Computed values

Crystal  System  Method  Length of the shortest ruthenium–aluminum bond [Å]  max. Ru-Al bond distance [Å]  Minimum bond distance r_min(Ru–Ru) [Å]  Ru-Ru bond length (max) [Å]  Ruthenium–titanium bond distance to the adsorbate [Å]
pristine RuAl(110)  surface Ru atom (bonded to 6 Al and 4 Ru, and to Ti of the adsorbate; 0.1 Å below the adsorbate-free surface's top heavy atom) beside intact adsorbed TiF4, areal coverage of 1.00 per square nanometer  r2SCAN+rVV10  2.56  2.66  2.84  3.06  2.36